Si0.5Ge0.5(100)-(2×1), one H on each dimer atom, with 3.3 H nm⁻² subsequently substituted by Br, cell area 1.23 nm² | r2SCAN+rVV10 (remark: from a provisional projection; one random arrangement of the alloy) | mean Br-Si ICOHP (added Br bonded to 1 Si) -6.26 eV | mean Br-Si bond order ICOBI (added Br bonded to 1 Si) 0.91
interstitial F in amorphous In-Ga oxide (In:Ga = 1:5), at a site where it rests at charge -1 as a fluoride ion, with F bonded to Ga at 2.03 Å, Ga at 2.09 Å, Fermi level at the conduction band minimum, against ½F2 | DFT (r2SCAN) (remark: a learned potential made the glass; not checked against measurements; one site in one model) | formation energy (charge -1) -3.22 eV